DFT results

- Se (C2): GGA-PBE (remark: doubtful) lattice constant a 7.714 Å, lattice constant b 4.450 Å